First-principles data

compound	space group	case	functional	remark	result
Si5C3	P-43m, No. 215	-	PET-OMAD-S (machine-learned potential)	-	empirical Vickers hardness estimate 16.12 GPa; isotropic aggregate V_P 10.15 km/s; transverse sound velocity v_t of the polycrystalline aggregate 6.039 km/s; Debye temperature from elastic constants 857.5 K
PdCo3	P-6m2, No. 187	-	PBE	-	net magnetic moment μ 1.34 μB/atom
ordered Si1.5Ge1.5N4	R-3m, No. 166	-	PBE0	-	computed band gap E_g 3.63 eV
ordered Cd0.5Zn0.5Se	Pmc21, No. 26	(010) facet, slab thickness = 14.4 Å	r2SCAN	-	EA 4.12 eV
PbRu3O8	Cmmm	-	optB88-vdW	-	density of states within about 0.4 eV of the Fermi energy 0.619 states/eV per atom
trigonal Te	P3121	(10-11) surface, 9.5 Å film	LDA	-	E_surf 0.31 J/m²
ordered Ta0.5Nb0.5C	Pmm2, No. 25	-	PET-OMat-S (machine-learned potential)	-	cell volume per atom 11.7 A^3/atom
ScAlO3	R3c, No. 161	-	PBE	without LO-TO splitting	highest-frequency Γ mode without LO–TO splitting 678 1/cm
Hf2TiS3Se3	Cm, No. 8	two-dimensional crystal, 1-layer slab	HSEsol	-	IP 6.16 eV
SrHfTaNbO8	Cm, No. 8	-	PBEsol	-	formation energy per atom -3.07 eV/atom
GaAlPSb	R3m, No. 160	(11-20) facet, slab thickness = 4.1 Å	PBEsol	-	EA 3.74 eV
Ti2PtNiGe2	R3m	-	BLYP	-	computed band gap E_g 0.85 eV